First-principles data

Calculations on a W_In center in IGZO [P2/m] (with its cations ordered, in its lowest form at each charge) with HSE06 (remark: a doubtful state; its two charges lie on unlike sites or axes; not checked against measurements) yield a transition level ε(2+/3+) measured from the VBM of 2.08 eV, a linear pressure coefficient of ε(+3/+2) − E_VBM of -49 meV/GPa and a pressure coefficient of the (+3/+2) transition level relative to the conduction band, as depth below the CBM of 72 meV/GPa. Calculations on a N_Ga center in α-gallium nitride (charge +3, spin 1/2, about Cs symmetry, nucleus: Ga with 4 N at 1.94 to 1.96 Å, 4.73 Å from the atom with the most spin, mean of 2 alike) with DD-PBE0 on HSE06 geometries yield a spin-up minus spin-down electron count in the atom's Voronoi cell of 0.003 electrons.